Simulation summary

We ran PBE+D3(BJ) on HfSSe (space group P3m1) and found that its a is 3.662 angstrom and its lattice parameter c is 17.77 angstrom.
When a neutral Si interstitial in SnSi5Ge6 (space group Pmm2) (24-atom cell, from the pure elements) is calculated with DFT-PBEsol (remark: doubtful), the E_f is 2.96 eV.
We ran MACE-MPA-0 (machine-learned potential) on PtCuSn2 (space group P-3m1) and found that its E_f is -0.33 eV/atom.
We ran PBE0@PBE on the (0001) surface of beta-Ge3N4 (space group P63/m) (4.6 Å film) and found that its calculated min. direct gap is 2.247 eV.
When InGa3Al2As2Sb4 (space group Cm) is calculated with MACE-MPA-0 (machine-learned potential), the volume is 28.7 Å^3/atom.
When a neutral S-on-Se antisite (site 1 of 2) in Zn3SSe2 (space group P63mc) (36-atom host supercell, chemical potentials taken from the elemental phases) is calculated with DFT-PBE, the E_f is -0.19 eV.
We ran PW91 on ordered Al3Si0.5Ge0.5 (space group P-6m2) and found that its D(E) averaged from about 0.4 eV below to about 0.4 eV above EF is 0.438 states/eV per atom.
When P replacing Si (next to 4 Ge) in ordered Ge0.4Si0.6 (space group C2/m) (site fraction 1/18) is calculated with DFT-PBEsol (remark: doubtful), the substitution energy E_sub is 0.37 eV.
We ran DFT-PBEsol on Al substituting for Zn (site 1 of 3) in Ag3Zn3Sn2 (space group Pm) (under -0.5% of biaxial strain in the (010) plane (on the ordered crystal's own axes), 16.7% Al) and found that its D(E) averaged from about 0.4 eV below to about 0.4 eV above EF is 0.302 states/eV per atom.
We ran DFT-PBEsol on the (0001) surface of corundum-type In2O3 (space group R-3c) (12.1 Å film) and found that its average nearest-neighbor distance is 2.088 angstrom, its height difference between the highest and lowest nuclei in the film is 9.915 angstrom and its min. internuclear distance is 1.990 angstrom.
We ran PBE+D3(BJ) on Cl substituting for Se in Ga2TeSe (space group R3m) (under -1% of biaxial strain in the (0001) plane (on the ordered crystal's own axes), 7.69% Cl) and found that its a is 3.899 angstrom, its lattice parameter c is 24.41 angstrom, its doped-site bond distance d_avg, averaged over the 3 nearest neighbours is 2.603 angstrom and its relative change in mean atomic volume is -0.302 %.
We ran r2SCAN+rVV10 on the (11-20) surface of MoSiC2 (space group P3m1) (6.2 Å film) (remark: doubtful: it includes the strain energy of another functional's geometry) and found that its γ_surf is 2.24 J m-2.
When TaNb3As3P (space group P1) is calculated with DFT-PBE, the average distance from Ta to its 6 nearest neighbors is 2.611 angstrom.
When WSSe (space group P-3m1) is calculated with r2SCAN+rVV10 (remark: doubtful: it includes the strain energy of another functional's geometry), the E_f is -0.77 eV/atom.
We ran DFT-HSE06 on the (010) surface plane of Al5InP6 (space group Cm) (17.6 Å thick film) and found that its ionisation energy is 6.11 eV.
We ran DFT-PBEsol on the (101) surface plane of Mo2Co (space group I4/mcm) (9.2 Å thick film) and found that its γ_surf is 3.31 J m-2.